We ran DFT-r2SCAN on a (10-1)-oriented surface of Sc6Se5S [C2/m] (Sc-terminated, with Sc4Se5S beneath) and found that its outward shift δz of outer Sc atoms with respect to mid-slab is -0.45 Å.